Compound, Symmetry, Functional, Remark, Result
CePr2I2Br5, No. 139, r2SCAN+U, 4f moments left out, net magnetic moment μ 0.00 μB/atom
TmScTeS2, No. 59, the free ion's multiplets, -, "μ_eff (free f ion, 300 K) 7.6 μ_B"
Tl2SnF6, P-3m1, PBE, -, net magnetic moment μ 0.00 μB/atom
Mg3(BO3)F3, No. 176, HSE06, -, calculated minimum direct band gap 7.61 eV
Cu3AuBe2, C2221, r2SCAN, -, modulus of rigidity 55 GPa; tensile modulus 148 GPa
CsAg2P4, No. 139, r2SCAN, -, formation enthalpy -0.22 eV atom⁻¹
Zr3Se2S4, No. 156, HSE06, -, calculated minimum direct band gap 1.83 eV
LiAlTe2, No. 115, r2SCAN+rVV10, -, volume 29.3 Å3/atom
BaAu2Ge2, No. 129, r2SCAN, -, mass density 9.88 g/cc; formation energy ΔE_cp relative to the most competing phases 2 meV atom⁻¹; cohesive energy (E_coh) 3.85 eV atom⁻¹; total DOS at the Fermi energy 0.41 per eV per atom
Zr3Ru3As2P, No. 189, r2SCAN, -, formation enthalpy -1.04 eV atom⁻¹
BiTeBr, P3m1, PBE, -, net magnetic moment μ 0.00 μB/atom
YAlO3, Pnma, a fit to the RPA's screening (on r2SCAN's bands), -, inverse screening radius 1.49 Å⁻¹